DFT results

compound & space group & system & method & remark & result \\
\hline
C8H8CoN4O2S2(001) & P2_1/c & terminated by HO over H & r2SCAN+rVV10 & - & surface energy 0.2 J/m2 \\
Ga2TeS2 & Cc & Te vacancy, in the growth that favours it most & r2SCAN+rVV10 with HSE06 band edges & further charges may be stable & defect formation energy at mid-gap 1.99 eV \\
Ag2Se3Si & P2_1/c & vacancy on the selenium sublattice (VSe), Wyckoff 4e, x = 0.04, y = 0.75, z = 0.85 & r2SCAN with HSE06 band edges & further charges may be stable & (+2/0) level relative to the valence band maximum 0.17 eV; (+2/0) level's depth below the conduction band minimum 1.51 eV \\
NiO6Sr2Te(111) & Fm-3m & terminated by a half layer of Ni over SrO3 & r2SCAN+U & - & surface relaxation Δz of the outer Ni atoms (relative to the slab center, outward positive) -0.55 Å \\